Q: What does DFT-r2SCAN give for Sc4Al2O9 (P21/c)?
A: The shear modulus is 70 GPa and the Young's modulus is 183 GPa.

Task: estimate the r2SCAN+rVV10 result for MgAg2SiTe4 (No. 121).
Answer: density 5.24 g/cm³, energy above competing phases 29 meV/atom and cohesive energy 3.15 eV/atom

Q: What does DD-r2SCANH with spin-orbit coupling give for NbAgCs2S4 (No. 70)?
A: The theoretical band gap is 4.19 eV.

Q: What does DFT-r2SCAN give for the (1 1 1) surface plane of In2Mn2O7 (No. 227) (remark: may be polar)?
A: The surface energy is 1.52 J/m2.

Task: estimate the r2SCAN+rVV10 result for NbCuTe2 (No. 11).
Answer: elongation of the equilibrium shape 1.12, flatness of the equilibrium shape 1.734, share of the equilibrium shape on its main form of face 45 %, mean surface energy of the equilibrium shape 0.61 J/m², formation energy of a 5 nm particle -0.284 eV per atom and sphericity of the equilibrium shape 0.84

Task: estimate the DFT-PBEsol result for Ir4HfY3 (No. 123) (compare: mixture).
Answer: volume in PBEsol 18.85 Å³ per atom and formation energy in PBEsol -0.796 eV per atom

Task: estimate the r2SCAN+rVV10 result for BaPdGe2 (Pmmn).
Answer: net magnetic moment 0.00 μB/atom

Task: estimate the DFT-HSE06 result for aluminum nitride.
Answer: net magnetic moment 0.00 μB/atom